Simulation summary

ATO-type AlAsO4 at 330 K and 4 bar, Xe alone by r²SCAN-D4 -> log10 of the Henry coefficient in mmol g⁻¹ bar⁻¹ 0.303